Computed values

compound & space group & case & method & theoretical band gap [eV] \\
\hline
La2ScAlO6 & P4/mmm & - & DFT (PBE) & 3.0 \\
WTeO$_6$ & P4mm, #99 & - & DFT (PBE) & 0.3 \\
SrZrO$_3$ & Imma, #74 & - & r²SCAN+rVV10 & 1.7 \\
Bi2S3 & - & sheet, +2% biaxial strain in its plane & PBE0@PBE & 2.1 \\